Simulation summary

When the reaction AsH3(g) → AsH2* + H* (dissociative adsorption) at two top atoms that face each other across a trough (bare Si and bare Si) on hydrogen-passivated silicon (110) surface outside the reaction site (1.25 nm² supercell) is calculated with r²SCAN+rVV10, the interatomic distance of the newly created As-Si bond in the reaction product is 2.40 Å and the interatomic distance of the newly created H-Si bond in the reaction product is 1.49 Å.